DFT results

According to r2SCAN, rhombohedral Au4Mg2SrY (space group R-3m) has a colour CIELAB (L*) of 84, a colour CIELAB (a*) of -5, a colour CIELAB (b*) of 14 and a colour CIELAB (C*) of 15.
According to r2SCAN, tetragonal In4MgY5 (space group P4/mmm) has a volume of 26.6 Å³ per atom.
At the r2SCAN level, monoclinic Ge2Sc5 (space group C2/c) shows a nearest neighbours (Sc–Ge) of 2.72 Å.
According to r2SCAN+U, ZnNi4O5 (space group Immm) has a bulk over shear modulus of 2.08, a longitudinal sound speed of 7.09 km/s, a transverse sound speed of 3.84 km/s, a mean sound speed of 4.28 km/s, a Debye temperature of 607 K and a minimum lattice thermal conductivity of 1.9 W/(m K).